Q: What does r²SCAN+U give for SrMnP₂O₇ in P2₁/c?
A: The enthalpy of formation is -2.8 eV/atom.

Q: What does DFT (r2SCAN) give for SrCdP₂O₇ in P2₁/c?
A: The enthalpy of formation is -2.6 eV/atom.

Q: What does r²SCAN+rVV10 give for NaAgPuI₆ in P312?
A: The enthalpy of formation is -1.0 eV/atom.

Task: estimate the DFT (r2SCAN) result for K₂In₃ in I4/mmm.
Answer: enthalpy of formation -0.3 eV/atom

Q: What does DFT (r2SCAN) give for Zr₆RhZn in R-3?
A: The enthalpy of formation is -0.2 eV/atom.

Task: estimate the DFT (r2SCAN) result for V₂WGe₆ in C222.
Answer: enthalpy of formation 0.0 eV/atom

Task: estimate the r²SCAN+rVV10 result for Rb₂TaNiS₄ in Fddd.
Answer: enthalpy of formation -1.2 eV/atom

Task: estimate the r²SCAN+rVV10 result for K₂PmInCl₆ in R3.
Answer: enthalpy of formation -2.2 eV/atom

Task: estimate the DFT (r2SCAN) result for Y4InN3 in P63/mmc.
Answer: enthalpy of formation -1.6 eV/atom

Q: What does r²SCAN+rVV10 give for AgH4Te in C2/m?
A: The enthalpy of formation is 0.0 eV/atom.

Q: What does DFT (r2SCAN) give for Au2ZnGa in P4/mmm?
A: The enthalpy of formation is -0.1 eV/atom.

Task: estimate the r²SCAN+rVV10 result for C26H18N8O6 in P-1.
Answer: enthalpy of formation -0.1 eV/atom